Simulation summary

1. O vacancy in an m-HfO2(010) stack contacted on both sides by Mo(110) electrodes, within the monoclinic HfO2 layer, d = 9.1 Å from the electrode's outermost plane, interface 2, 4 Hf neighbours, 9.4×10¹³ cm^-2: LAK (remark: one site in one model) q at EF of the electrode 0.00 e, electrons donated by the defect to the electrode (Bader) 0.01
2. La_Hf in an amorphous HfO2/amorphous SiO2 stack between TiN(001) electrodes with 1.7 excess O per nm², 8.7 Å from the electrode's outer plane at interface 1 (with the amorphous HfO2) and 3.5 Å from the boundary between the oxides, in the amorphous HfO2, at a site bonded to 7 O, 8.6×10¹³ per cm²: HSE (remark: one site in one model) q at EF of the electrode -1 e, electrons donated by the defect to the electrode (Bader) -0.43, nearest-neighbour distance of the La atom (La–O) 2.290 Å, Bader charge of the La atom 2.16 e